Computed values

We ran transition-state theory on HSE06-D3(BJ)//r²SCAN+rVV10 on tricarbonyl(trimethylenemethane)ruthenium adsorbed on a full inhibitor layer of (dimethylamino)trimethylsilane (bound by SiMe3(NMe2) + H* → SiC3H9* + C2H7N; 0.7 per nm²) on methylated amorphous SiO2 (a model of SiOCH), with 2.8 Si-CH3 and 1.4 OH per nm² (1.45 nm² cell) (remark: not checked against measurements; one patch of a glass that a learned potential made; the slab may have a lower form; with estimated vibrations) and found that its 150 °C rate constant for desorption as the intact molecule, as log10(k/s⁻¹) is 11.5 and its 250 °C rate constant for desorption as the intact molecule, as log10(k/s⁻¹) is 12.6.